Computed values

CsIn2KO2 (Cm), [001]–[010] shear strain: +3.6%
functional: DFT (PBEsol)
ΔE vs. the undeformed cell: 1.724 meV atom⁻¹
τ: 0.613 GPa

Be2SSe (I-42d), uniaxial strain ∥ [100]: +1.6%, transverse dimensions constant
functional: DFT (PBEsol)
ΔE vs. the undeformed cell: 1.692 meV atom⁻¹
stress along the uniaxial loading direction (positive for tension): 2.269 GPa

BiTiZn (I4/mmm), [110]–[001] shear strain: +3.6%
functional: PET-OMat-S (machine-learned potential)
ΔE vs. the undeformed cell: 2.355 meV atom⁻¹
τ: 1.105 GPa

CdHgMgTe4Zn (Cm), (010) biaxial strain, ε = -1%
functional: r2SCAN meta-GGA
ΔE vs. the undeformed cell: 1.370 meV atom⁻¹
avg. in-plane stress (+ = tension): -0.659 GPa

Al3AsPSb (Cm), [010]–[001] shear strain: +2.25%
functional: r2SCAN meta-GGA
ΔE vs. the undeformed cell: 1.700 meV atom⁻¹
τ: 1.004 GPa

red zinc diphosphide, -1.5% [001] uniaxial strain
functional: PET-OMat-S (machine-learned potential)
ΔE vs. the undeformed cell: 1.329 meV atom⁻¹
stress along the uniaxial loading direction (positive for tension): -1.413 GPa

roquesite (copper indium sulfide), (001) biaxial strain, ε = +3%
functional: DFT-LDA
ΔE vs. the undeformed cell: 8.447 meV atom⁻¹
avg. in-plane stress (+ = tension): 2.200 GPa

rock-salt CdS (Fm-3m), -0.5% uniaxial strain along [111]
functional: MS-B86bl
ΔE vs. the undeformed cell: 0.217 meV atom⁻¹
stress along the uniaxial loading direction (positive for tension): -0.454 GPa

Y2H2SeS3 (Pm), +1.5% uniaxial strain along [010]
functional: rVV10
ΔE vs. the undeformed cell: 1.082 meV atom⁻¹
stress along the uniaxial loading direction (positive for tension): 1.034 GPa

cuprite copper(I) oxide, [110]–[001] shear strain: +3%
functional: DFT-LDA
ΔE vs. the undeformed cell: -0.202 meV atom⁻¹
τ: -0.155 GPa

Cl4HgPbTl2 (C2/m), (100) biaxial strain, ε = -1%
functional: r2SCAN+SOC
ΔE vs. the undeformed cell: 0.477 meV atom⁻¹
avg. in-plane stress (+ = tension): -0.248 GPa

monoclinic gallium(III) oxide, (001) biaxial strain, ε = -2%
functional: DFT (PBEsol)
ΔE vs. the undeformed cell: 8.387 meV atom⁻¹
avg. in-plane stress (+ = tension): -6.249 GPa